DFT results

r2SCAN+rVV10 predicts that C<sub>22</sub>H<sub>32</sub>N<sub>4</sub>O<sub>4</sub> (P-1, no. 2) has a bulk modulus of 13 GPa. r2SCAN predicts that Co3Pt4Cu (P4/mmm) has a bulk modulus of 225 GPa. r2SCAN predicts that LaMg2Zn2In2 (R-3m) has a bulk modulus of 56 GPa. r2SCAN gives the Hf-Mo-Pd compound Hf<sub>4</sub>MoPd<sub>3</sub> (P4/mmm, no. 123) a bulk modulus of 161 GPa.